Calculated properties

formula & system & method & remark & quadrupole coupling C_Q of ⁶⁷Zn [MHz] & field-gradient asymmetry η \\
\hline
amorphous InGaZnO4 (cooled at 3 K/ps) & Zn atom (bonded to 4 O; 2.32 Å from the defect) at interstitial H (charge -1; as a hydroxyl; nearest metals Zn at 2.3 Å, Zn at 2.6 Å, Zn at 2.6 Å, In at 2.7 Å and Zn at 2.9 Å) & r²SCAN & such values missed their lab check; a learned potential made the glass; metals trap two of the electrons, and in HSE06 such forms are almost never as stable as charge +1; includes a lasting rearrangement of the glass & 11.2 & 0.48 \\